Pt₃La₂Si₅ in Ibam, orthorhombic by r2SCAN meta-GGA => mass density 9.22 g/cm³, decomposition energy (negative if stable) -28 meV/atom, crystal binding energy relative to isolated atoms 5.89 eV/atom, density of states at the Fermi energy 0.27 per eV per atom
Ga₃Sr₂ in Cmcm, orthorhombic by r2SCAN meta-GGA => mass density 4.58 g/cm³, decomposition energy (negative if stable) 9 meV/atom, crystal binding energy relative to isolated atoms 2.97 eV/atom, density of states at the Fermi energy 0.51 per eV per atom
ReFeP in P-62m, no spin by r2SCAN meta-GGA => mass density 12.98 g/cm³, crystal binding energy relative to isolated atoms 5.44 eV/atom, density of states at the Fermi energy 0.50 per eV per atom
PaInF₆ in R-3m, rhombohedral by r2SCAN meta-GGA => mass density 5.11 g/cm³, crystal binding energy relative to isolated atoms 5.21 eV/atom
ScHfSe4 in P2/m by r2SCAN+rVV10 => mass density 6.05 g/cm³, crystal binding energy relative to isolated atoms 5.11 eV/atom, density of states at the Fermi energy 0.396 per eV per atom
CaGaSi in P63/mmc by r2SCAN meta-GGA => mass density 3.55 g/cm³, decomposition energy (negative if stable) -2 meV/atom, crystal binding energy relative to isolated atoms 3.73 eV/atom, density of states at the Fermi energy 0.39 per eV per atom
BaNiF4 in Cmc21 by DFT (PBE) => mass density 4.96 g/cm³, decomposition energy (negative if stable) -9 meV/atom, crystal binding energy relative to isolated atoms 4.69 eV/atom
RbBS₃ in P2₁/c, monoclinic by DFT (PBE) => mass density 2.55 g/cm³, decomposition energy (negative if stable) 5 meV/atom, crystal binding energy relative to isolated atoms 3.97 eV/atom
AgLiF₆ in R-3, rhombohedral by r2SCAN meta-GGA => mass density 4.00 g/cm³, decomposition energy (negative if stable) -13 meV/atom, crystal binding energy relative to isolated atoms 2.66 eV/atom
Ba8Mn13Pd3O40 in P2/m by HSE06 hybrid DFT => mass density 5.57 g/cm³
LiNdS2 in R-3m by r2SCAN meta-GGA => mass density 4.03 g/cm³, decomposition energy (negative if stable) 17 meV/atom
Mn₉O₈Cl₂ in R-3m, rhombohedral by r2SCAN+U => mass density 4.82 g/cm³, decomposition energy (negative if stable) 51 meV/atom
Cs2NiCl5 in P4/mmm by r2SCAN meta-GGA => mass density 3.20 g/cm³, decomposition energy (negative if stable) 9 meV/atom, crystal binding energy relative to isolated atoms 3.15 eV/atom
VBaS₃ in F222, orthorhombic by r2SCAN meta-GGA => mass density 4.02 g/cm³, crystal binding energy relative to isolated atoms 4.63 eV/atom [experimental value: VBaS3 (hexagonal, P63/mmc): density 4.28 g/cm³ (X-ray diffraction)]
CaP4O11 in P21/c by r2SCAN+rVV10 => mass density 2.38 g/cm³, decomposition energy (negative if stable) -6 meV/atom, crystal binding energy relative to isolated atoms 5.49 eV/atom
AuGa in Pnma by r2SCAN meta-GGA => mass density 12.48 g/cm³, crystal binding energy relative to isolated atoms 3.35 eV/atom, density of states at the Fermi energy 0.24 per eV per atom
K3AgO in Pm-3m by r2SCAN meta-GGA => mass density 2.70 g/cm³, decomposition energy (negative if stable) 60 meV/atom, crystal binding energy relative to isolated atoms 2.29 eV/atom
ZnFe₇ in Im-3m, cubic by r2SCAN meta-GGA => mass density 7.97 g/cm³, decomposition energy (negative if stable) 9 meV/atom, crystal binding energy relative to isolated atoms 4.26 eV/atom, density of states at the Fermi energy 0.47 per eV per atom
H₂SiO₂ in P6₁22, hexagonal by r2SCAN meta-GGA => mass density 1.90 g/cm³, decomposition energy (negative if stable) 22 meV/atom, crystal binding energy relative to isolated atoms 4.79 eV/atom
skutterudite Fe₄CaP₁₂ by r2SCAN meta-GGA => mass density 4.48 g/cm³, decomposition energy (negative if stable) 30 meV/atom, crystal binding energy relative to isolated atoms 4.08 eV/atom, density of states at the Fermi energy 0.43 per eV per atom
Fr₄Sb₂S₅ in P2/c, monoclinic by r2SCAN+rVV10 => mass density 4.90 g/cm³, decomposition energy (negative if stable) 11 meV/atom
alpha-Bi₂O₃ by r2SCAN+U => mass density 9.27 g/cm³ [experimental value: density 9.37 g/cm³ (bismite)]
MnCu₂Te₂ in P-4m2, tetragonal by r2SCAN+rVV10 => mass density 6.30 g/cm³, decomposition energy (negative if stable) 134 meV/atom, crystal binding energy relative to isolated atoms 3.48 eV/atom
TlInF2 in P21/m by r2SCAN+rVV10 => mass density 7.42 g/cm³, crystal binding energy relative to isolated atoms 3.59 eV/atom
Bi₃RbF₁₀ in Fm-3m, cubic by r2SCAN meta-GGA => mass density 6.89 g/cm³, decomposition energy (negative if stable) -16 meV/atom, crystal binding energy relative to isolated atoms 3.87 eV/atom
Pb₂SrBa₂O₇ in Pca2₁, orthorhombic by r2SCAN meta-GGA => mass density 7.45 g/cm³, decomposition energy (negative if stable) 11 meV/atom, crystal binding energy relative to isolated atoms 4.71 eV/atom
molybdomenite (PbSeO₃) by r2SCAN meta-GGA => mass density 6.94 g/cm³, decomposition energy (negative if stable) -60 meV/atom, crystal binding energy relative to isolated atoms 3.87 eV/atom [experimental value: density 7 g/cm³ (monoclinic, 298 K)]
HgCdS2 in P-4m2 by r2SCAN meta-GGA => mass density 6.07 g/cm³, decomposition energy (negative if stable) 15 meV/atom
VCrO₃ in R3c, rhombohedral by r2SCAN+U => mass density 5.05 g/cm³, decomposition energy (negative if stable) 7 meV/atom
CsPd3Se3S in P3m1 by r2SCAN meta-GGA => mass density 5.18 g/cm³, decomposition energy (negative if stable) 82 meV/atom, crystal binding energy relative to isolated atoms 3.53 eV/atom, density of states at the Fermi energy 0.92 per eV per atom
CeMoC2 in Pnma by DFT (PBE) => mass density 7.98 g/cm³, decomposition energy (negative if stable) 5 meV/atom, crystal binding energy relative to isolated atoms 6.86 eV/atom, density of states at the Fermi energy 0.45 per eV per atom
Cs2NaI in R-3m by HSE06 hybrid DFT => mass density 2.43 g/cm³, decomposition energy (negative if stable) 74 meV/atom